Compound & Space group & Theory & NN C–O separation [Å] & NN K–F separation [Å] \\
\hline
K$_{3}$(CO$_{3}$)F & R-3c & r2SCAN meta-GGA & 1.30 & 2.58 \\